Formula & Symmetry & Functional & Remark & Enthalpy of mixing ΔH$_{mix}$ from the Fm$\bar{3}$m end members Cu$_2$AgSn and Au$_2$AgSn [meV atom⁻¹] \\
\hline
Cu$_7$AuAg$_4$Sn$_4$ & P$\bar{4}$3m & r²SCAN+rVV10 & doubtful: it includes the strain energy of another functional's geometry & 13.16 \\